Computed values

formula	symmetry	case	functional	remark	result
B3ON2F	P212121	-	r²SCAN+rVV10	-	net magnetic moment μ 0.00 μB/atom
BeB2S4	Pc	-	HSE06 hybrid DFT	-	calculated energy gap 3.72 eV
Ba2La2MgTi3O12	R-3m	-	r2SCAN meta-GGA	-	net magnetic moment μ 0.00 μB/atom
Hf8ReOs7	Pm-3m	spin-orbit: if heavy	the bands' velocities (r²SCAN, with PBEsol's spin-orbit correction)	-	unscreened plasma frequency ωp from the r²SCAN functional 4.07 eV
Sr2PrY2As4Br	P63/mmc	-	r²SCAN+rVV10	-	ΔEf -1.79 eV atom⁻¹
NaCaHgAlS4(110)	Pc	-	DFT (PBEsol)	-	specific surface energy 0.34 J/m^2
ScGaO3	R3m	-	r2SCAN meta-GGA	-	G-modulus 84 GPa; Young modulus 222 GPa
trifluorophosphine	R3m	-	the Bethe-Salpeter equation for an X-ray absorption spectrum (on r²SCAN's bands)	-	P K-edge XANES first-peak cross section (BSE) 1.27 Mb
Ag2ZnGeSe4	I-4	temperature: 300	r2SCAN meta-GGA	-	κph ∥ c (300 K, BTE, r2SCAN) 0.49 W/m·K
Tl2Mg3Te4	P-3m1	-	r²SCAN+rVV10	-	density ρ 5.45 g/cc; energy relative to competing phases 49 meV atom⁻¹; cohesive energy 2.99 eV atom⁻¹
Be2BPN4	Pmn21	-	HSE06 hybrid DFT	-	volume per atom 7.2 Å³ per atom
K3Na2LiP18	P1	-	r2SCAN meta-GGA	-	compression modulus 16 GPa
Sn2As3P	Imm2	-	r2SCAN meta-GGA	-	ΔEf -0.03 eV atom⁻¹
FeZn(001)	P4/mmm	-	r2SCAN meta-GGA	-	specific surface energy 1.96 J/m^2
C54 TiSi2	Fddd	-	phonons alone in r²SCAN, at 300 K	-	electronic mean free path ℓ at room temperature calculated with r²SCAN 12.2 nm
ScHfPd6	Fm-3m	-	r2SCAN meta-GGA	-	volume per atom 15.7 Å³ per atom
LaErSc2O6	Pmc21	-	r2SCAN meta-GGA	-	clamped-ion permittivity ε∞ computed with the r2SCAN functional 4.49
YTc2	P41212	-	r²SCAN, harmonic	-	min ω_opt(Γ) (r2SCAN, < 0 if imaginary) -33 cm⁻¹; largest vibrational wavenumber at the Brillouin-zone centre (r2SCAN, LO shift omitted) 264 cm⁻¹; lowest wavenumber of the cell-doubling phonons calculated with r2SCAN (negative if imaginary) 22 cm⁻¹; largest-magnitude imaginary frequency in the r2SCAN phonon spectrum (shown as negative, 0 if none) -33 cm⁻¹; highest frequency in the r²SCAN phonon dispersion 264 cm⁻¹
double perovskite La2MgGeO6	-	temperature: 300	Boltzmann equation in r²SCAN	-	orientationally averaged κ_lat at room temperature from r2SCAN 3 W/m·K; minimum over directions of the lattice thermal conductivity κl at room temperature from r2SCAN Boltzmann transport 2.69 W/m·K; anisotropy factor κ_lat(max)/κ_lat(min) at room temperature from the BTE with the r2SCAN meta-GGA 1.38; average phonon broadening relative to mode frequency at room temperature from the BTE with the r2SCAN functional 2.86 %; proportion of κL due to wave-like phonon tunnelling at room temperature (Boltzmann equation, r2SCAN) 12.67 %
KBa7Fe2Ti3Nb3O24	R3m	-	a learned potential, harmonic, on a structure that the potential relaxed and DFT didn't	-	frequency of the softest zone-centre optic mode with a machine-learning interatomic potential (negative when imaginary) -54 cm⁻¹; MLIP highest zone-center phonon frequency without the non-analytical correction 828 cm⁻¹; MLIP-predicted frequency of the softest cell-doubling mode (negative for an unstable mode) -56 cm⁻¹; most negative phonon frequency (MLIP, 0 if no imaginary modes) -56 cm⁻¹; highest phonon frequency from a machine-learned interatomic potential 835 cm⁻¹
Cs6Ta5ReOCl2F32	P1	-	r²SCAN+rVV10	-	net magnetic moment μ 0.00 μB/atom
NaGeTe2(210)	P2/c	-	r²SCAN+rVV10	-	specific surface energy 0.32 J/m^2
Li4NbO4	I4/m	-	r2SCAN meta-GGA	-	width of the transparency window above the lowest plasmon 5.00 eV; width of the hyperbolic energy window 3.04 eV; CIELAB chroma 1; L* value 70; CIELAB red–green component -1; colour coordinate b* 1
Li3Pb2Lu3Te8	P2/m	-	Meep, on r²SCAN+rVV10 with the gap of HSE06	-	wire-grid polarisation extinction ratio for 248 nm light 34.8 dB; transmission of the wire grid at 248 nm 44 %
BeAlAsPo	R3m	temperature: 300	HSE06 hybrid DFT	-	lattice thermal conductivity along the most conductive direction at room temperature from the Boltzmann transport equation with HSE06 55.49 W/m·K; directionally averaged lattice thermal conductivity κL of the isotopically pure crystal at room temperature from the HSE06 phonon BTE 49.28 W/m·K; 4-phonon scattering normalised by total scattering for heat-transporting modes at room temperature (phonon Boltzmann equation, HSE06 hybrid DFT) 11.0 %; Λ50 at room temperature (phonon BTE, HSE06) 208.6 nm; 300 K lattice thermal conductivity (LTC) along a from the Peierls–Boltzmann equation using HSE06 55.49 W/m·K; lattice contribution to the thermal conductivity along b at room temperature (Boltzmann transport, HSE06 hybrid functional) 55.49 W/m·K
Na2NiSnO4	P2/m	-	r²SCAN+U	-	calculated minimum direct band gap 2.32 eV
Bi2HgSe2S2(0001)	R-3m	-	r²SCAN+D4	-	specific surface energy 0.13 J/m^2
InAl2Sb3(11-20)	P3m1	-	r²SCAN+rVV10	-	IP 4.99 eV
Ti3TaIn2	P4/mmm	-	r2SCAN meta-GGA	-	volume per atom 18.5 Å³ per atom
LiBiSnTe3	Imm2	-	r²SCAN+rVV10	-	G-modulus 23.2 GPa; Young modulus 58.1 GPa
thorium(IV) phosphide(411)	I-43d	-	r2SCAN meta-GGA	may be polar	specific surface energy 1.34 J/m^2
Sr2GeI2	P21/m	temperature: 600, bands: hse06, carriers: electrons, doping: 19	r²SCAN's bands fitted to HSE06's (with spin-orbit coupling)	-	HSE06 band gap of the underlying bands, including spin–orbit coupling 0.59 eV